Simulation summary

| compound | case | method | remark | result |
|---|---|---|---|---|
| defect complex of an oxygen vacancy and an added nitrogen atom near the a-Al2O3/a-In3GaZn2O8 heterointerface | 2.6 Å into the amorphous In3GaZn2O8 from interface 1 | HISS | one site in one model; the defect moves or rebonds away from this site; a lower structure may be missing; includes a wider rearrangement of the stack; an unsure charge correction; not checked against measurements | ΔE_pass relative to N2 molecules, EF at mid-gap of a-In3GaZn2O8 (negative = exothermic) -0.17 eV; ΔE of the reaction defect + NH3 → passivated defect + 3/2 H2 at EF = midgap of amorphous In3GaZn2O8 (ΔE < 0 exothermic) 1.06 eV |
| normal Si–Si bond plus one extra N atom near the interface of SiO2 with Si0.75Ge0.25(001) pseudomorphically strained to Si | 1.6 Å into the Si0.75Ge0.25 from interface 1 | HSE06 | one site in one model; the defect moves or rebonds away from this site; not checked against measurements | passivation reaction energy relative to N2 molecules, with the Fermi level at Si0.75Ge0.25 midgap (negative if exothermic) -1.47 eV; ΔE_pass for NH3 → 3/2 H2 passivation (exothermic < 0), EF at midgap of Si0.75Ge0.25 -0.36 eV |